Calculated properties

Calculations on the Cd_Al substitutional defect at the Σ5(210)[001] STGB in fcc Al (one Cd per 0.18 nm² of grain boundary, 0 K tensile test along the boundary normal without Poisson contraction, 32-site bicrystal, smallest width 4.0 Å, boundary separation 15 Å, strain referenced to the pristine bicrystal length, tensile positive) with DFT (r2SCAN) (remark: not fully relaxed) yield a normal stress under 15% tensile strain of 5.1 GPa.
Calculations on interstitial H at the Σ5 (310)[001] symmetric tilt grain boundary in bcc Mo (one H per 0.31 nm² of grain boundary, 0 K tensile test along the boundary normal without Poisson contraction, 52-site bicrystal, smallest width 5.2 Å, boundary separation 13 Å, strain referenced to the pristine bicrystal length, tensile positive) with DFT (r2SCAN) yield a normal stress under 0% tensile strain of -1.0 GPa, a normal stress under 3% tensile strain of 10.2 GPa, a normal stress under 6% tensile strain of 19.3 GPa, a normal stress under 9% tensile strain of 26.0 GPa and a normal stress under 9.75% tensile strain of 27.2 GPa.
With RPBE, we obtain for the P interstitial at the Σ9 [1-10](114) symmetrical tilt boundary in bcc W (one P per 0.21 nm² of grain boundary, 0 K tensile test along the boundary normal without Poisson contraction, 34-site bicrystal, smallest width 4.5 Å, boundary separation 13 Å, strain referenced to the pristine bicrystal length, tensile positive) (remark: not fully relaxed) a normal stress under 14.25% tensile strain of 17.9 GPa and a normal stress under 15% tensile strain of 15.8 GPa.
With DFT (PBEsol), we obtain for a perfect crystal of fcc Cu (T = 0 K, pulled ⊥ (310), fixed transverse lattice, no shear, minimal cell (no slip possible), σ > 0 in tension) a normal stress under 18% tensile strain of 21.7 GPa, a normal stress under 21% tensile strain of 23.0 GPa, a normal stress under 24% tensile strain of 24.0 GPa, a normal stress under 27% tensile strain of 24.6 GPa, a normal stress under 30% tensile strain of 24.8 GPa and a normal stress under 33% tensile strain of 24.9 GPa.
Calculations on Tl substituting for Au at the Σ7 (321)[-111] symmetric tilt grain boundary in fcc Au (one Tl per 0.32 nm² of grain boundary, 0 K tensile test along the boundary normal without Poisson contraction, 44-site bicrystal, smallest width 5.1 Å, boundary separation 12 Å, strain referenced to the pristine bicrystal length, tensile positive) with DFT (r2SCAN) (remark: a rearranged structure's, as it has already given way in part) yield a normal stress under 9% tensile strain of 4.7 GPa, a normal stress under 12% tensile strain of 6.4 GPa, a normal stress under 13.5% tensile strain of 6.8 GPa and a normal stress under 14.25% tensile strain of 5.7 GPa.
With DFT (PBEsol), we obtain for a perfect crystal of CsCl-type NiAl (pulled normal to (111) at 0 K with the lateral lattice held and no shear, in its smallest cell, which allows no slip, tension positive) a normal stress under 18% tensile strain of 26.8 GPa, a normal stress under 21% tensile strain of 27.5 GPa, a normal stress under 24% tensile strain of 27.9 GPa, a normal stress under 25.5% tensile strain of 27.9 GPa, a normal stress under 26.25% tensile strain of 27.9 GPa and a normal stress under 27% tensile strain of 27.8 GPa.
With RPBE, we obtain for the Σ3 (111)[1-10] symmetric tilt grain boundary in CsCl-type IrAl (uniaxial strain along the GB normal at 0 K with no lateral strain, 32-site bicrystal supercell, shortest dimension 4.2 Å, 14 Å between GBs, E<sub>cut</sub> = 450 eV, zero strain at the clean bicrystal length, positive in tension) a normal stress under 0% tensile strain of 0.1 GPa, a normal stress under 3% tensile strain of 8.7 GPa, a normal stress under 6% tensile strain of 14.9 GPa, a normal stress under 9% tensile strain of 19.5 GPa, a normal stress under 12% tensile strain of 22.7 GPa and a normal stress under 15% tensile strain of 24.8 GPa.
Calculations on the Σ3 (111)[1-10] symmetric tilt grain boundary in fcc Rh (uniaxial strain along the GB normal at 0 K with no lateral strain, 12-site bicrystal supercell, shortest dimension 2.7 Å, 13 Å between GBs, E<sub>cut</sub> = 450 eV, zero strain at the clean bicrystal length, positive in tension) with DFT (PBEsol) (remark: not fully relaxed) yield a normal stress under 15.75% tensile strain of 27.4 GPa, a normal stress under 16.5% tensile strain of 28.6 GPa and a normal stress under 18% tensile strain of 22.7 GPa.
With RPBE, we obtain for a perfect crystal of hcp Ru (pulled normal to (10-12) at 0 K with the lateral lattice held and no shear, in its smallest cell, which allows no slip, tension positive) a normal stress under 14.25% tensile strain of 35.4 GPa, a normal stress under 15% tensile strain of 35.1 GPa, a normal stress under 18% tensile strain of 33.5 GPa and a normal stress under 21% tensile strain of 32.8 GPa.